HSE06 run on Ba4PPt (space group P2/m), -0.5% biaxial strain in the (010) plane finished: density of states N(E) averaged over approximately E_F ± 0.2 eV = 0.525 states/eV per atom
LDA run on SnVZr (space group P4/nmm) finished: density of states N(E) averaged over approximately E_F ± 0.2 eV = 0.515 states/eV per atom
AM05 run on Ba2IrZnN (space group P4/mmm), +2% uniaxial strain along [110] finished: density of states N(E) averaged over approximately E_F ± 0.2 eV = 0.453 states/eV per atom, E_strain = 0.815 meV per atom, stress along the uniaxial loading direction (positive for tension) = 0.549 GPa
OFR2 run on Al3P5Sb2 (space group I-4m2), at 3 GPa finished: density of states N(E) averaged over approximately E_F ± 0.2 eV = 0.144 states/eV per atom
LDA run on Mo2PdSe3Te3 (space group R3) finished: density of states N(E) averaged over approximately E_F ± 0.2 eV = 0.836 states/eV per atom, max. atomic spin moment m_s = 0.000 Bohr magnetons
LDA+SOC run on RuAl7 (space group P4/mmm) finished: density of states N(E) averaged over approximately E_F ± 0.2 eV = 0.403 states/eV per atom
HSE06 run on AlNiP (space group F-43m) finished: density of states N(E) averaged over approximately E_F ± 0.2 eV = 0.111 states/eV per atom
rev-vdW-DF2 run on AlAuOSe (space group Cmme) finished: density of states N(E) averaged over approximately E_F ± 0.2 eV = 0.168 states/eV per atom
r²SCAN+rVV10 run on CoNiPtSi3 (space group R3m) finished: density of states N(E) averaged over approximately E_F ± 0.2 eV = 0.478 states/eV per atom
AM05 run on PdS2Ta (space group R-3m) finished: density of states N(E) averaged over approximately E_F ± 0.2 eV = 0.309 states/eV per atom, average Fermi velocity = 5.092 10⁵ m/s, orientationally averaged unscreened plasma frequency = 3.538 eV, intraband plasma energy for polarisation parallel to the basal plane = 4.028 eV, Drude plasma frequency for light polarized along c = 2.259 eV, orientation-averaged ρλ product = 22.35 10⁻¹⁶ Ω m²
WC run on beta-molybdenum digermanide (space group I4/mmm), +1.6% uniaxial strain along [001], other dimensions held finished: density of states N(E) averaged over approximately E_F ± 0.2 eV = 0.275 states/eV per atom, average Fermi velocity = 3.843 10⁵ m/s
N12 run on NiPt7 (space group Fm-3m) finished: density of states N(E) averaged over approximately E_F ± 0.2 eV = 1.729 states/eV per atom, spin polarisation near the Fermi level = -24.42 %, max. atomic spin moment m_s = 0.804 Bohr magnetons